First-principles data

zinc monoxide; DFT-PBEsol; hole mass (harmonic mean over directions): 0.409 m_e [experimental value: hole mass 0.59 m_e (overall value)]
ZrTiO4 (P-4m2), at 10 GPa; DFT-PBE (remark: doubtful); hole mass (harmonic mean over directions): 1.129 m_e
h-boron nitride; non-SCC DFTB+LJ (tight binding) (remark: doubtful); hole mass (harmonic mean over directions): 0.936 m_e
ordered Mg₀.₁₂₅Zn₀.₈₇₅O (Pm, no. 6), -1% uniaxial strain along [001]; WC; hole mass (harmonic mean over directions): 0.560 m_e
bismuth(I) chloride (C2/m, no. 12); rev-vdW-DF2; hole mass (harmonic mean over directions): 0.273 m_e
orthorhombic magnesium germanium nitride (Pna2₁, no. 33), -2.25% biaxial strain in the (001) plane; TPSS; hole mass (harmonic mean over directions): 0.603 m_e
marcasite-type osmium diantimonide, +2% uniaxial strain along [100], other dimensions held; GLLB-SC; hole mass (harmonic mean over directions): 0.375 m_e
ordered Ge₀.₀₆₂₅Si₀.₉₃₇₅ (Amm2, no. 38); revTPSS; hole mass (harmonic mean over directions): 0.220 m_e